Calculated properties

[r2SCAN meta-GGA] BeNa3O3 (space group P21/c, #14): effective mass of electrons = 10.00 m_e
[r²SCAN+rVV10] TaTl2RbSe4 (space group I-42m, #121): effective mass of electrons = 1.40 m_e
[r2SCAN meta-GGA] RbCoTiSe3 (space group P21/m): effective mass of electrons = 1.20 m_e
[r2SCAN meta-GGA] TaTiScO6 (space group P42nm, #102): effective mass of electrons = 2.40 m_e
[r²SCAN+U] CoLi6O4 (space group P42/nmc, #137): effective mass of electrons = 3.40 m_e
[r²SCAN+rVV10] SbSCl9 (space group C2/m, #12): effective mass of electrons = 0.80 m_e
[r2SCAN meta-GGA] CsRb2PaO4 (space group C2/m): effective mass of electrons = 1.80 m_e
[r2SCAN meta-GGA] Li3Zr4F19 (space group P-1): effective mass of electrons = 46.00 m_e
[r²SCAN+rVV10] C14H12MnN2O4S (space group P-1, #2): effective mass of electrons = 9.30 m_e
[r²SCAN+U+rVV10] MnHgTl2Cl6 (space group C2/m, #12): effective mass of electrons = 0.62 m_e
[r²SCAN+U+rVV10] Tl2MnBrCl3 (space group Immm): effective mass of electrons = 0.64 m_e
[r²SCAN+rVV10] LiBaAuSe2 (space group Cmme): effective mass of electrons = 0.33 m_e
[r²SCAN+rVV10] Ag3SbCl8 (space group C222): effective mass of electrons = 2.40 m_e
[r2SCAN meta-GGA] Os2VNbLi2Ge2 (space group P-4m2, #115): effective mass of electrons = 0.59 m_e
[r2SCAN meta-GGA] ordered Rb0.25Na0.5Li0.25F (space group Cmcm, #63): effective mass of electrons = 0.57 m_e
[r2SCAN meta-GGA] BiLaRa2O6 (space group R-3, #148): effective mass of electrons = 0.51 m_e
[r²SCAN+rVV10] In2AgLiTe4 (space group I-42m, #121): effective mass of electrons = 0.14 m_e
[r2SCAN meta-GGA] Na2MgSi (space group P63/mmc): effective mass of electrons = 0.28 m_e
[r²SCAN+U] CaCr2P2O8 (space group P-1, #2): effective mass of electrons = 34.00 m_e
[r2SCAN meta-GGA] WZnCa2O6 (space group C2/m, #12): effective mass of electrons = 2.60 m_e
[r²SCAN+rVV10] Y2CeTl3Te6 (space group C2/m, #12): effective mass of electrons = 12.00 m_e
[r²SCAN+rVV10] C4H4CuN3O3 (space group Pnma, #62): effective mass of electrons = 1.80 m_e
[r²SCAN+U] Fr2CeAgBr6 (space group Fm-3m): effective mass of electrons = 15.00 m_e
[r²SCAN+rVV10] PrCaKCl6 (space group P-31c, #163): effective mass of electrons = 3.90 m_e